Formula & System & Method & Remark & Result \\
\hline
Σ3 (11-1)/(-1-15)[1-10] asymmetric tilt grain boundary of CsCl-structured RuAl & - & PBEsol + Landauer transport & the same calculation in r2SCAN missed its lab check on pure metals' clean boundaries & ASR (area-specific resistance) 1.06 fΩ m²; mean electron reflectivity seen from the (11-1) grain 59.9 %; mean electron reflectivity seen from the (-1-15) grain 57.4 %; area-normalized Landauer conductance 0.5557 ×10¹⁵ S/m² \\
the Σ29 (520)[001] symmetric tilt grain boundary in fluorite NiSi2 & - & PBEsol + Landauer transport & the same calculation in r2SCAN missed its lab check on pure metals' clean boundaries; a lower structure may exist & ASR (area-specific resistance) 3.49 fΩ m²; electron reflection coefficient R (mean) 66.4 %; area-normalized Landauer conductance 0.1902 ×10¹⁵ S/m² \\
the (11-24) twin boundary in WC-type TaN & - & LAK + Landauer transport & the same calculation in r2SCAN missed its lab check on pure metals' clean boundaries; sensitive to the cell, as the crystal has few channels & ASR (area-specific resistance) 1310 fΩ m²; electron reflection coefficient R (mean) 96.4 %; area-normalized Landauer conductance 0.0007354 ×10¹⁵ S/m² \\
Σ3 (110)/(114)[1-10] asymmetric tilt grain boundary in rock-salt TiN & - & r²SCAN + Landauer transport & this method missed its lab check on pure metals' clean boundaries; may not be converged & ASR (area-specific resistance) 1.46 fΩ m²; mean electron reflectivity seen from the (110) grain 65.1 %; mean electron reflectivity seen from the (114) grain 63.4 %; area-normalized Landauer conductance 0.4394 ×10¹⁵ S/m² \\
asymmetric Σ75 (3 -4 0)/(2 -11 10) coincidence site lattice boundary of 52.2° misorientation in CsCl-type NiAl with Al substituted for Ni & lowest arrangement found, 3.25 antisite atoms per nm² & r²SCAN + Landauer transport & this method missed its lab check on pure metals' clean boundaries; may not be converged & ASR (area-specific resistance) 0.776 fΩ m²; mean electron reflectivity seen from the (3 -4 0) grain 44.2 %; mean electron reflectivity seen from the (2 -11 10) grain 44.7 %; area-normalized Landauer conductance 0.5724 ×10¹⁵ S/m² \\
the Σ27 (115)[1-10] symmetric tilt grain boundary in fcc Cu & - & r²SCAN + Landauer transport & this method missed its lab check; may depend on the cell's size; the boundary changed form in its last relaxation & ASR (area-specific resistance) 0.122 fΩ m²; electron reflection coefficient R (mean) 12.1 %; area-normalized Landauer conductance 0.9935 ×10¹⁵ S/m² \\
the Σ57 (774)[1-10] symmetric tilt grain boundary in bcc Mo & - & PBEsol + Landauer transport & the same calculation in r2SCAN missed its lab check & ASR (area-specific resistance) 0.873 fΩ m²; electron reflection coefficient R (mean) 52.0 %; area-normalized Landauer conductance 0.5961 ×10¹⁵ S/m² \\
non-symmetric (1 -1 0)/(5 -1 -12) boundary between C11b MoSi2 crystallites misoriented by 70° & - & LAK + Landauer transport & the same calculation in r2SCAN missed its lab check on pure metals' clean boundaries; sensitive to the cell, as the crystal has few channels & ASR (area-specific resistance) 14.4 fΩ m²; mean electron reflectivity seen from the (1 -1 0) grain 58.9 %; mean electron reflectivity seen from the (5 -1 -12) grain 64.5 %; area-normalized Landauer conductance 0.04283 ×10¹⁵ S/m² \\
the Ta-terminated rock-salt TaN(111) / C54 TiSi2(001) junction & listed from the bottom up, matched at 7:3 surface cells, strained by up to 0.3%, each crystal's close-packed rows turned from the last one's by 18°, with a the shortest axis and c the longest & PBEsol + SOC + Landauer transport & the same calculation in r2SCAN missed its lab check on sharp joins of pure metals; an idealized interface & ASR (area-specific resistance) 2.36 fΩ m²; avg. electron reflectance as seen from the bottom TaN side 82.5 %; average electron reflection probability on incidence from the upper TiSi2 48.5 %; area-normalized Landauer conductance 0.2778 ×10¹⁵ S/m² \\
(110)//(0001) interphase boundary between BCC W and C40-structured VSi2 & listed from the bottom up, matched at 10:4 surface cells, strained by up to 0.5%, each crystal's close-packed rows turned from the last one's by 4° & PBEsol + SOC + Landauer transport & the same calculation in r2SCAN missed its lab check on sharp joins of pure metals; an idealized interface & ASR (area-specific resistance) 3.49 fΩ m²; mean reflection coefficient for electrons arriving from the bottom W layer 74.8 %; average electron reflection probability on incidence from the upper VSi2 56.9 %; area-normalized Landauer conductance 0.1886 ×10¹⁵ S/m² \\
CsCl-type RuAl(110) / 4 atomic planes of hcp Ti(0001) / CsCl-type RuAl(110) junction & listed from the bottom up, matched at 6:10:6 surface cells, strained by up to 1.1%, each crystal's close-packed rows turned from the last one's by 19° then 19° & LAK + Landauer transport & the same calculation in r2SCAN missed its lab check on sharp joins of pure metals; an idealized interface & ASR (area-specific resistance) 4.25 fΩ m²; electron reflection coefficient R (mean) 85.3 %; area-normalized Landauer conductance 0.2009 ×10¹⁵ S/m² \\
bcc Mo(110) / C54 TiSi2(001) junction & listed from the bottom up, matched at 11:4 surface cells, strained by up to 2%, each crystal's close-packed rows turned from the last one's by 12°, with a the shortest axis and c the longest & LAK + Landauer transport & the same calculation in r2SCAN missed its lab check on sharp joins of pure metals; an idealized interface & ASR (area-specific resistance) 1.81 fΩ m²; mean reflection coefficient for electrons arriving from the bottom Mo layer 71.6 %; average electron reflection probability on incidence from the upper TiSi2 41.5 %; area-normalized Landauer conductance 0.3124 ×10¹⁵ S/m² \\
a fault with a vector of about [0.66 -0.34 0.19], which began as the Al-rich antiphase boundary on (1 1 1) with displacement vector 1/2[1 -1 1] in CsCl-type RhAl & - & PBEsol + Landauer transport & the same calculation in r2SCAN missed its lab check on pure metals' clean boundaries; it slid to another displacement vector as it relaxed; may not be converged & ASR (area-specific resistance) 2.19 fΩ m²; electron reflection coefficient R (mean) 48.6 %; area-normalized Landauer conductance 0.2216 ×10¹⁵ S/m² \\
Σ3 [1-10] (11-1)/(-1-15) asymmetrical tilt grain boundary in bcc niobium & - & r²SCAN + Landauer transport & this method missed its lab check; may not be converged & ASR (area-specific resistance) 0.450 fΩ m²; mean electron reflectivity seen from the (11-1) grain 45.6 %; mean electron reflectivity seen from the (-1-15) grain 46.7 %; area-normalized Landauer conductance 1.024 ×10¹⁵ S/m² \\
Σ9 (221)[1-10] symmetric tilt grain boundary in rock-salt TaC & - & PBEsol + SOC + Landauer transport & the same calculation in r2SCAN missed its lab check on pure metals' clean boundaries & ASR (area-specific resistance) 1.34 fΩ m²; electron reflection coefficient R (mean) 60.0 %; area-normalized Landauer conductance 0.4467 ×10¹⁵ S/m² \\
Σ39 (752)[-111] symmetric tilt grain boundary in bcc W & - & LAK + Landauer transport & the same calculation in r2SCAN missed its lab check & ASR (area-specific resistance) 1.70 fΩ m²; electron reflection coefficient R (mean) 55.1 %; area-normalized Landauer conductance 0.3242 ×10¹⁵ S/m² \\
Σ57 (227)[1-10] symmetric tilt grain boundary in fcc Al & - & PBEsol + Landauer transport & the same calculation in r2SCAN missed its lab check & ASR (area-specific resistance) 0.273 fΩ m²; electron reflection coefficient R (mean) 29.4 %; area-normalized Landauer conductance 1.075 ×10¹⁵ S/m² \\
the CsCl-type IrAl(110) / 3.2 O atoms per nm² / CsCl-type IrAl(110) junction & listed from the bottom up, close-packed rows parallel & PBEsol + Landauer transport & the same calculation in r2SCAN missed its lab check on sharp joins of pure metals; an idealized interface & ASR (area-specific resistance) 4.69 fΩ m²; electron reflection coefficient R (mean) 60.1 %; area-normalized Landauer conductance 0.1282 ×10¹⁵ S/m² \\
(113) twin boundary in C54 TiSi2 & with a the shortest axis and c the longest & r²SCAN + Landauer transport & this method missed its lab check on pure metals' clean boundaries & ASR (area-specific resistance) 1.67 fΩ m²; electron reflection coefficient R (mean) 50.0 %; area-normalized Landauer conductance 0.3001 ×10¹⁵ S/m² \\
Σ15 (5-12)[11-2] symmetric tilt grain boundary in fcc Ir & - & r²SCAN + Landauer transport & this method missed its lab check & ASR (area-specific resistance) 0.505 fΩ m²; electron reflection coefficient R (mean) 50.7 %; area-normalized Landauer conductance 1.005 ×10¹⁵ S/m² \\
L12 Al3Sc(111) / 1 atomic plane of rock-salt TiN(001) / L12 Al3Sc(111) junction & listed from the bottom up, matched at 3:10:3 surface cells, strained by up to 2.3%, close-packed rows parallel, the two leads aligned & PBEsol + Landauer transport & the same calculation in r2SCAN missed its lab check on sharp joins of pure metals; an idealized interface & ASR (area-specific resistance) 1.67 fΩ m²; electron reflection coefficient R (mean) 47.7 %; area-normalized Landauer conductance 0.2852 ×10¹⁵ S/m² \\
the fcc Cu(111) / I4/mmm Pt2Si(112) junction & listed from the bottom up, matched at 16:4 surface cells, strained by up to 2.4%, each crystal's close-packed rows turned from the last one's by 10° & PBEsol + SOC + Landauer transport & the same calculation in r2SCAN missed its lab check on sharp joins of pure metals; an idealized interface & ASR (area-specific resistance) 1.16 fΩ m²; mean reflection coefficient for electrons arriving from the bottom Cu layer 60.9 %; average electron reflection probability on incidence from the upper Pt2Si 39.8 %; area-normalized Landauer conductance 0.4354 ×10¹⁵ S/m² \\
asymmetric 30.0° tilt grain boundary about [0001], (1 -2 1 0)/(1 -1 0 0) in hcp Ru & - & PBEsol + Landauer transport & the same calculation in r2SCAN missed its lab check & ASR (area-specific resistance) 0.884 fΩ m²; mean electron reflectivity seen from the (1 -2 1 0) grain 56.2 %; mean electron reflectivity seen from the (1 -1 0 0) grain 55.0 %; area-normalized Landauer conductance 0.6297 ×10¹⁵ S/m² \\
the hcp Ru(0001) / CsCl-type RuAl(110) junction & listed from the bottom up, matched at 15:8 surface cells, strained by up to 2%, close-packed rows parallel & r²SCAN + Landauer transport & this method missed its lab check on sharp joins of pure metals; an idealized interface; it has moments that may be an artifact & ASR (area-specific resistance) 1.14 fΩ m²; mean reflection coefficient for electrons arriving from the bottom Ru layer 66.8 %; average electron reflection probability on incidence from the upper RuAl 59.1 %; area-normalized Landauer conductance 0.5533 ×10¹⁵ S/m² \\